Calculated properties

- H-occupied O vacancy in amorphous In-W oxide with In:W = 14:1, Fermi level at the conduction band minimum, against ½O2 and ½H2: r²SCAN (remark: a learned potential made the glass; not checked against measurements; single trapped electrons weren't searched, and may be lower in hybrids; some of its traps are shallow in r2SCAN, and may ionise in a larger cell; at some sites another trap is over 1 eV lower) standard deviation over sites of the formation energy (charge -1) 0.63 eV
- interstitial O in non-crystalline In-Zn oxide of metal ratio In:Zn = 1:3, Fermi level at the conduction band minimum, against ½O2: HISS (remark: a learned potential made the glass; not checked against measurements, and a related check on crystals missed) standard deviation over sites of the formation energy (charge -2) 0.25 eV
- Cl_O in amorphous Ga-Zn oxide (Ga:Zn = 2:1), Fermi level at the conduction band minimum, against ½Cl2 and ½O2: DD-PBE0 (remark: a learned potential made the glass; not checked against measurements) standard deviation over sites of the formation energy (charge +1) 0.56 eV
- chlorine interstitial (Cl_i) in a-In-Ga-Zn-O with In:Ga:Zn = 2:1:1, Fermi level at the conduction band minimum, against ½Cl2: DD-PBE0 (remark: a learned potential made the glass; not checked against measurements) standard deviation over sites of the formation energy (charge -1) 0.52 eV
- an O vacancy in amorphous In-La oxide (In:La = 5:1), Fermi level at the conduction band minimum, against ½O2: DD-PBE0 (remark: a learned potential made the glass; not checked against measurements; some of its traps are shallow in r2SCAN, and may ionise in a larger cell; at some sites another trap is over 1 eV lower) standard deviation over sites of the formation energy (charge 0) 0.81 eV
- oxygen vacancy in amorphous In–Ga–Zn–O (In:Ga:Zn = 2:1:2), Fermi level at the conduction band minimum, against ½O2: DD-PBE0 (remark: a learned potential made the glass; not checked against measurements) standard deviation over sites of the formation energy (charge +2) 0.58 eV
- interstitial H in non-crystalline In-Sn oxide of metal ratio In:Sn = 1:1, Fermi level at the conduction band minimum, against ½H2: HSE (remark: a learned potential made the glass; not checked against measurements) standard deviation over sites of the formation energy (charge +1) 0.23 eV, standard deviation over sites of the formation energy (charge -1, counting only the hydride at -1) 0.28 eV
- interstitial O in non-crystalline Ga-Zn oxide of metal ratio Ga:Zn = 1:1, Fermi level at the conduction band minimum, against ½O2: HSE (remark: a learned potential made the glass; not checked against measurements, and a related check on crystals missed) standard deviation over sites of the formation energy (charge 0) 0.18 eV, standard deviation over sites of the formation energy (charge -2) 0.44 eV